Calculated properties

With rMS-RPBEl, we obtain for Hf2ZrGa3 (Cmmm) a cell volume per atom of 18.3 Å^3/atom.
With SevenNet-l3i5 (machine-learned potential), we obtain for Sn2TiSr3O9 (P-3m1, trigonal) a cell volume per atom of 13.3 Å^3/atom.
Calculations on SrO3 (Aea2, orthorhombic) with DFT-PBEsol yield a cell volume per atom of 14.0 Å^3/atom.
With PET-OMAD-S (machine-learned potential), we obtain for Mg5Ti3 (I4/mmm) a cell volume per atom of 19.2 Å^3/atom.
With optB88-vdW, we obtain for Pd2ZrCa (P4/mmm, tetragonal) a cell volume per atom of 20.8 Å^3/atom.
With r2SCANh, we obtain for BaSeI (C2/m) a cell volume per atom of 39.8 Å^3/atom.
Calculations on GaAl2N2P (Cm) with DFT-HSE06 yield a cell volume per atom of 13.6 Å^3/atom.
Calculations on ZrNiO3 (R-3, rhombohedral) with DFT-HSE06 yield a cell volume per atom of 11.4 Å^3/atom.